Calculated properties

Q: What does DFT (r2SCAN) give for the N-H pair (N(i)–H(i)) in monoclinic hafnium dioxide (net magnetization 0 μB (q = +2), 1 μB (q = +1), metastable geometry for q = +2) (remark: a lower electronic state was found; one charge is never the lowest (negative U); from an extrapolated curve; such values missed their lab check)?
A: The reorganisation energy λ for q = +1, starting at the q = +2 equilibrium geometry is 4.36 eV.

Q: What does DFT (r2SCAN) give for the Si vacancy in beta-silicon nitride (total spin moment of 1 μB in the -3 charge state and 0 μB in the -4 charge state) (remark: an unsure charge correction; such values missed their lab check)?
A: The reorganisation energy λ for q = -3, starting at the q = -4 equilibrium geometry is 0.66 eV, the S_HR in charge state -3, from the geometry of charge state -4 is 9.8, the accepting-mode phonon energy ħΩ for charge state -3, along the -3/-4 configuration coordinate is 56 meV, the reorganisation energy λ for q = -4, starting at the q = -3 equilibrium geometry is 0.79 eV, the S_HR in charge state -4, from the geometry of charge state -3 is 11 and the accepting-mode phonon energy ħΩ for charge state -4, along the -3/-4 configuration coordinate is 62 meV.